Calculated properties

When diffusion of interstitial gallium in cubic In2O3 (path: the lowest for long-range travel, charge +3) is calculated with DFT (r2SCAN) (remark: a rival form or path lies close; not checked against measurements), the migration volume ΔVm = ∂Em/∂P is -3.6 Å³, the biaxial strain sensitivity of the activation energy for migration, (001) plane, tension positive, signed minimum over orientations is -34 meV/%, the maximum ∂Em/∂ε_biax over orientations, (001) plane, tensile strain positive is 87 meV/%, the minimum strain derivative of the migration barrier over orientations, uniaxial stress along [110] (tensile strain positive) is -56 meV/% and the largest (most positive) strain coefficient of the migration energy among orientations, under uniaxial tension along [110] is 103 meV/%.

When gaseous SnCl2(PMe3) (name: dichloro(trimethylphosphine)tin) is calculated with ωB97M-V//ωB97X-D3(BJ) (remark: not checked against measurements), the vertical ionisation energy (VIE) is 8.39 eV, the ionization energy (adiabatic) is 7.94 eV, the EA (adiabatic) is 0.78 eV and the VDE of the anion is 2.10 eV.